DFT results

Cu2O(100) with a bridging OH density of 5.6 nm⁻², as a model of the native oxide on Cu, reaction O-H* + Ru(tmm)(CO)3 → O-Ru(CO)3(tmm·H)* (Ru(tmm)(CO)3 = tricarbonyl(trimethylenemethane)ruthenium) at a full inhibitor layer of acetylacetone (enol) (bound by Hacac + OH* → C5H7O2* + H2O; 2.8 per nm²), 1.43 nm² slab cell, gas phase at 10 Pa / transition-state theory on r²SCAN+rVV10 (remark: not checked against measurements; a higher saddle may lie on the way; from a constrained structure, not a true saddle; the true top may be higher; with estimated vibrations) / log10 of the prefactor of the reaction from the adsorbed state in s⁻¹ (250 °C) 12.9 / log10 of the rate constant of the reaction from the adsorbed state in s⁻¹ (250 °C) -12.9
a-Al2O3 slab with 7.2 surface OH per nm², reaction Mo(CO)6 → Mo(CO)5* + CO at a full inhibitor layer of acetic acid (bound by AcOH + OH* → C2H3O2* + H2O; 5.4 per nm²), 1.11 nm² slab cell, gas phase at 10 Pa / transition-state theory on r²SCAN+rVV10 (remark: not checked against measurements; a surface atom is drawn up, over an unknown barrier; an unconfirmed saddle; one patch of a glass that a learned potential made; the reference layer relaxed to a lower form; the slab has a lower form; with estimated vibrations) / log10 of the prefactor of the reaction from the adsorbed state in s⁻¹ (250 °C) 13.0 / log10 of the rate constant of the reaction from the adsorbed state in s⁻¹ (250 °C) -12.0
TiN(111), with a full layer of O in the places of the next N, and H on one O in three, reaction O-H* + HfCpCl3 → O-HfCl3* + CpH (HfCpCl3 = trichloro(cyclopentadienyl)hafnium), 0.93 nm² cell, gas at 10 Pa / transition-state theory on r²SCAN+rVV10 (remark: this method missed its lab check on sticking probabilities; with estimated vibrations) / log10 of the prefactor of the reaction from the adsorbed state in s⁻¹ (250 °C) 12.0 / log10 of the rate constant of the reaction from the adsorbed state in s⁻¹ (250 °C) 3.6
a-SiO2 slab with 4.1 surface OH per nm², reaction [C2H3O2]* + HfCp(NMe2)3 → NMe2* + [C2H3O2]Hf(C5H5)(NMe2)2 (HfCp(NMe2)3 = (cyclopentadienyl)tris(dimethylamido)hafnium) at a full inhibitor layer of acetic acid (bound by AcOH + OH* → C2H3O2* + H2O; 3.4 per nm²), 1.45 nm² slab cell, gas phase at 10 Pa / transition-state theory on r²SCAN+rVV10 (remark: not checked against measurements; an unconfirmed saddle; one patch of a glass that a learned potential made; the slab has a lower form; with estimated vibrations) / log10 of the prefactor of the reaction from the adsorbed state in s⁻¹ (250 °C) 10.2 / log10 of the rate constant of the reaction from the adsorbed state in s⁻¹ (250 °C) 0.3
Mo (110), bare, reaction Mo(PhEt)2 → Mo(PhEt)* + PhEt* (Mo(PhEt)2 = bis(ethylbenzene)molybdenum) at a full inhibitor layer of ethanol (bound by EtOH → C2H5O* + ½ H2; 5.9 per nm²), 1.54 nm² slab cell, gas phase at 10 Pa / transition-state theory on r²SCAN+rVV10 (remark: not checked against measurements; from a constrained structure, not a true saddle; the inhibitors move aside, over an unknown barrier; the top may be a constrained point on the way into the layer; with estimated vibrations) / log10 of the prefactor of the reaction from the adsorbed state in s⁻¹ (250 °C) 13.7 / log10 of the rate constant of the reaction from the adsorbed state in s⁻¹ (250 °C) -21.0
F/NH-terminated amorphous Si3N4 (4.3 F nm⁻², 4.3 NH nm⁻²), reaction MoCl5 → MoCl4* + Cl* (opening one of the surface's Si-N bonds), 1.16 nm² slab cell, gas phase at 10 Pa / transition-state theory on r²SCAN+rVV10 (remark: this method missed its lab check on sticking probabilities; its edge-sharing tetrahedra may be unusually reactive; one patch of a glass that a learned potential made; the slab has a lower form; with estimated vibrations) / log10 of the prefactor of the reaction from the adsorbed state in s⁻¹ (250 °C) 13.0 / log10 of the rate constant of the reaction from the adsorbed state in s⁻¹ (250 °C) 8.8
Ru (0001), bare, reaction Ta(NMe2)5 → Ta(NMe2)4* + NMe2* (Ta(NMe2)5 = pentakis(dimethylamido)tantalum) at a full inhibitor layer of (dimethylamino)trimethylsilane (bound by SiMe3(NMe2) → SiC5H14N* + ½ H2; 1.9 per nm²), 1.57 nm² slab cell, gas phase at 10 Pa / transition-state theory on r²SCAN+rVV10 (remark: not checked against measurements; the inhibitors move aside, over an unknown barrier; with estimated vibrations) / log10 of the prefactor of the reaction from the adsorbed state in s⁻¹ (250 °C) 9.0 / log10 of the rate constant of the reaction from the adsorbed state in s⁻¹ (250 °C) -14.1
a-HfO2 slab with 6.7 surface OH per nm², reaction O-[C4H12NSi]* + Hf(NEtMe)4 → O-Hf(NEtMe)3* + [C4H12NSi]NEtMe (Hf(NEtMe)4 = tetrakis(ethylmethylamido)hafnium) at a full inhibitor layer of bis(dimethylamino)dimethylsilane (bound by SiMe2(NMe2)2 + H* → SiC4H12N* + C2H7N; 1.7 per nm²), 1.19 nm² slab cell, gas phase at 10 Pa / transition-state theory on r²SCAN+rVV10 (remark: not checked against measurements; a higher saddle may lie on the way; from a constrained structure, not a true saddle; one patch of a glass that a learned potential made; other bonds change too; the true top may be higher; with estimated vibrations) / log10 of the prefactor of the reaction from the adsorbed state in s⁻¹ (250 °C) 11.0 / log10 of the rate constant of the reaction from the adsorbed state in s⁻¹ (250 °C) -7.0
Cu (111), bare, reaction Hf(NMe2)4 → Hf(NMe2)3* + NMe2* (Hf(NMe2)4 = tetrakis(dimethylamido)hafnium) at a full inhibitor layer of CF3COOH (bound by CF3COOH → C2O2F3* + ½ H2; 6.1 per nm²), 1.48 nm² slab cell, gas phase at 10 Pa / transition-state theory on r²SCAN+rVV10 (remark: not checked against measurements; a lower path may exist; from a constrained structure, not a true saddle; the adsorbed precursor is ionized, so this holds only at about one per cell; the inhibitors move aside, over an unknown barrier; with estimated vibrations) / log10 of the prefactor of the reaction from the adsorbed state in s⁻¹ (250 °C) 9.9 / log10 of the rate constant of the reaction from the adsorbed state in s⁻¹ (250 °C) -36.0
bare W(110), reaction AlEt3 → AlEt2* + Et* (AlEt3 = triethylaluminium) at a full inhibitor layer of aniline (bound by aniline → C6H6N* + ½ H2; 2.0 per nm²), less one molecule per cell,, 1.48 nm² cell, gas at 10 Pa / transition-state theory on r²SCAN+rVV10 (remark: not checked against measurements; an unconfirmed saddle; with estimated vibrations) / log10 of the prefactor of the reaction from the adsorbed state in s⁻¹ (250 °C) 13.0 / log10 of the rate constant of the reaction from the adsorbed state in s⁻¹ (250 °C) 11.3
bare Co(0001), reaction [C6H5N]H* + Ru(EtCp)2 → [C6H5N]Ru(EtCp)* + EtCpH (Ru(EtCp)2 = bis(ethylcyclopentadienyl)ruthenium) at a full inhibitor layer of aniline (bound by aniline → C6H6N* + ½ H2; 2.0 per nm²), less one molecule per cell,, 1.47 nm² cell, gas at 10 Pa / transition-state theory on r²SCAN+rVV10 (remark: not checked against measurements; with estimated vibrations) / log10 of the prefactor of the reaction from the adsorbed state in s⁻¹ (250 °C) 13.1 / log10 of the rate constant of the reaction from the adsorbed state in s⁻¹ (250 °C) -9.8
a-TiO2 slab with 4.1 surface OH per nm², reaction O-H* + Hf(NMe2)4 → O-Hf(NMe2)3* + HNMe2 (Hf(NMe2)4 = tetrakis(dimethylamido)hafnium) at a full inhibitor layer of butylphosphonic acid (bound by BuPO3H2 + OH* → PC4H10O3* + H2O; 3.4 per nm²), less one molecule per cell,, 1.46 nm² slab cell, gas phase at 10 Pa / transition-state theory on r²SCAN+rVV10 (remark: not checked against measurements; an unconfirmed saddle; one patch of a glass that a learned potential made; the reference layer relaxed to a lower form; with estimated vibrations) / log10 of the prefactor of the reaction from the adsorbed state in s⁻¹ (250 °C) 13.1 / log10 of the rate constant of the reaction from the adsorbed state in s⁻¹ (250 °C) 5.7